Within rev-vdW-DF2, PF3 on Si-terminated NiSi2(111) is found to have an adsorbate F–P bond length of 1.60 Å.